{"compound": "orthorhombic BaLaPd10", "space_group": "Pmmm", "method": "r²SCAN", "remark": "metallic, and in good metals electrons carry most of the heat", "bulk over shear modulus": 2.83, "longitudinal sound speed [km/s]": 4.27, "transverse sound speed [km/s]": 2.10, "mean sound speed [km/s]": 2.35, "Debye temperature [K]": 263, "minimum lattice thermal conductivity [W/(m K)]": 0.66}
{"compound": "triclinic Ag2Au7Zn2", "space_group": "P-1", "method": "r²SCAN", "field gradient Vzz (Ag) [×10²¹ V/m²]": -3.57, "field gradient's asymmetry (Ag)": 0.91, "field gradient Vzz (Zn) [×10²¹ V/m²]": 4.72, "field gradient's asymmetry (Zn)": 0.92, "quadrupole coupling size (Zn) [MHz]": 13.9, "highest NQR line (Zn) [MHz]": 3.73}
{"compound": "rhombohedral Pd3In2Bi2", "space_group": "R-3m", "method": "r2SCAN+rVV10", "permittivity at 633 nm (ε1)": -4.0, "permittivity at 633 nm (ε2)": 16}
{"compound": "triclinic C4H11NO6P2", "space_group": "P-1", "method": "r2SCAN+rVV10", "mean Bader basin volume (C) [Å³]": 8.8, "mean Bader basin volume (H) [Å³]": 4.2, "mean Bader basin volume (P) [Å³]": 3.4, "mean Bader basin volume (O) [Å³]": 16.9, "mean Bader basin volume (N) [Å³]": 10.5}
{"compound": "orthorhombic YRh5P2", "space_group": "Immm", "method": "r²SCAN", "interband ε2 (0.5 eV)": 47, "interband ε2 (0.75 eV)": 38, "interband ε2 (1 eV)": 38, "interband ε2 (1.25 eV)": 38, "interband ε2 (1.5 eV)": 36, "interband ε2 (2 eV)": 22}
{"compound": "orthorhombic Sr2IrCuGa4", "space_group": "Amm2", "method": "r²SCAN", "electrons per atom (filled shells, Ir 5d)": 8.2, "band centre from the Fermi level (filled shells, Ir 5d) [eV]": -2.64, "electrons per atom (filled shells, Cu 3d)": 9.7, "band centre from the Fermi level (filled shells, Cu 3d) [eV]": -3.53, "electrons per atom (filled shells, Ga 4s)": 1.3, "band centre from the Fermi level (filled shells, Ga 4s) [eV]": -6.34}
{"compound": "Rb2Ag2PdCl6", "space_group": "C2/m", "method": "r2SCAN+rVV10", "mean Bader charge (Rb) [e]": 0.87, "mean Bader charge (Ag) [e]": 0.55, "mean Bader charge (Pd) [e]": 0.62, "mean Bader charge (Cl) [e]": -0.57}
{"compound": "orthorhombic In2AlF5", "space_group": "Cmcm", "method": "r2SCAN+rVV10", "density [g/cm³]": 4.03}
{"compound": "monoclinic Pd3Si", "space_group": "C2/m", "method": "r²SCAN", "states at the Fermi level per eV per atom of its element (Pd 4d)": 0.11, "states at the Fermi level per eV per atom of its element (Si 3p)": 0.14}
{"compound": "tetragonal SrIr2In2", "space_group": "I4/mmm", "method": "r²SCAN", "elastic constant (C11) [GPa]": 152, "elastic constant (C12) [GPa]": 62.7, "elastic constant (C13) [GPa]": 94.1, "elastic constant (C33) [GPa]": 177, "elastic constant (C44) [GPa]": 37.0, "elastic constant (C66) [GPa]": 23.5}
{"compound": "rhombohedral Mg4Pt2Cu", "space_group": "R-3m", "method": "r²SCAN", "nearest neighbours (Mg–Pt) [Å]": 2.63, "nearest neighbours (Mg–Cu) [Å]": 2.73}
{"compound": "triclinic C9H16DyNaO9", "space_group": "P-1", "method": "r2SCAN+rVV10", "mean Bader basin volume (Na) [Å³]": 8.1, "mean Bader basin volume (Dy) [Å³]": 12.6, "mean Bader basin volume (H) [Å³]": 6.1, "mean Bader basin volume (C) [Å³]": 7.9, "mean Bader basin volume (O) [Å³]": 15.3}